Computed values

1. gas-phase reaction AsCl2(OtBu) → AsCl2 + OtBu: PBE0-D3(BJ) As-O bond distance to the departing ligand in the reactant complex 1.729 angstrom, total Wiberg-Mayer bond order to the leaving ligand 0.93, relaxed force constant of the bond that breaks 399 N/m, q_Bader(leaving ligand) in the reactant -0.54 e, D_e (frozen fragment geometries) 312 kJ/mol
2. gas-phase reaction AsCl2(OEt) → AsCl2 + OEt: PBE0-D3(BJ) As-O bond distance to the departing ligand in the reactant complex 1.741 angstrom, total Wiberg-Mayer bond order to the leaving ligand 0.90, relaxed force constant of the bond that breaks 390 N/m, q_Bader(leaving ligand) in the reactant -0.55 e, D_e (frozen fragment geometries) 321 kJ/mol
3. gas-phase reaction AsMe2(OtBu) → AsMe2 + OtBu: PBE0-D3(BJ) As-O bond distance to the departing ligand in the reactant complex 1.808 angstrom, total Wiberg-Mayer bond order to the leaving ligand 0.80, relaxed force constant of the bond that breaks 319 N/m, q_Bader(leaving ligand) in the reactant -0.61 e, D_e (frozen fragment geometries) 305 kJ/mol